First-principles data

r2SCAN predicts that LaMgPd$_4$Sb$_2$ in R$\bar{3}$m has an E$_f$ of -0.78 eV per atom.